First-principles data

r2SCAN on r2SCAN+rVV10 geometries gives a Ru atom (bonded to 7 C, and to 2 Ru of the surface) of intact adsorbed tricarbonyl(1,3-cyclohexadiene)ruthenium on bare Ru(0001) (coverage 0.99 per nm²) (remark: at best metastable, as a reacted form is lower) a ground-state QTAIM charge of Ru of 0.67 e, a final-state partial charge on Ru from Bader analysis, including the charge of the core hole of 0.27 e and a core-hole-induced increase in the adsorbate's Bader electron count (overestimates CT) of 0.93.